First-principles data

Task: estimate the transition-state theory on rev-vdW-DF2//r2SCAN+rVV10 result for the reaction Ru(tmm)(CO)3 → Ru(tmm)(CO)2* + CO (Ru(tmm)(CO)3 = tricarbonyl(trimethylenemethane)ruthenium) at a full inhibitor layer of 2,2,6,6-tetramethyl-3,5-heptanedione (enol) (bound by Hthd + NH2* → C11H19O2* + NH3; 1.7 per nm²) on amorphous Si3N4 surface with 4.3 NH2 nm⁻² and 4.3 NH nm⁻² (cell footprint 1.16 nm², gas pressure set to 10 Pa) (remark: not checked against measurements; from a constrained structure, not a true saddle; its edge-sharing tetrahedra may be unusually reactive; one patch of a glass that a learned potential made; the slab has a lower form; with estimated vibrations).
Answer: log10 of the rate constant of the reaction from the adsorbed state in s⁻¹ (250 °C) -37.4

Task: estimate the transition-state theory on rev-vdW-DF2//r2SCAN+rVV10 result for the reaction O-[C3H9Si]* + MoO2Cl2 → O-MoOCl2(O[C3H9Si])* at a full inhibitor layer of (dimethylamino)trimethylsilane (bound by SiMe3(NMe2) + H* → SiC3H9* + C2H7N; 0.7 per nm²) on methylated amorphous SiO2 with 2.8 Si-CH3/nm² and 1.4 OH/nm² (model of SiOCH) (cell footprint 1.45 nm², gas pressure set to 10 Pa) (remark: not checked against measurements; one patch of a glass that a learned potential made; the slab may have a lower form; with estimated vibrations).
Answer: log10 of the rate constant of the reaction from the adsorbed state in s⁻¹ (400 °C) -0.3

Task: estimate the transition-state theory on HSE06-D3(BJ)//r2SCAN+rVV10 result for the reaction Hf(NMe2)4 → HfC8H24N4(H)* (in which the surface's O-H bond parts, with what it took from the surface in brackets; Hf(NMe2)4 = tetrakis(dimethylamido)hafnium) at a full inhibitor layer of pivalic acid (bound by tBuCOOH + OH* → C5H9O2* + H2O; 3.3 per nm²) on amorphous HfO2 with 6.7 OH/nm² (cell footprint 1.19 nm², gas pressure set to 10 Pa) (remark: not checked against measurements; an unconfirmed saddle; one patch of a glass that a learned potential made; with estimated vibrations).
Answer: log10 of the rate constant of the reaction from the adsorbed state in s⁻¹ (250 °C) -8.4

Task: estimate the transition-state theory on optB88-vdW//r2SCAN+rVV10 result for the reaction Hf(NO3)4 → Hf(NO3)3* + NO3* on amorphous Al2O3 with 7.2 OH/nm² (cell footprint 1.11 nm², gas pressure set to 10 Pa) (remark: r2SCAN+rVV10 missed its lab check on sticking probabilities; a lower path may exist; includes a surface proton's move; one patch of a glass that a learned potential made; other bonds change too; the slab has a lower form; with estimated vibrations).
Answer: log10 of the rate constant of the reaction from the adsorbed state in s⁻¹ (250 °C) -3.9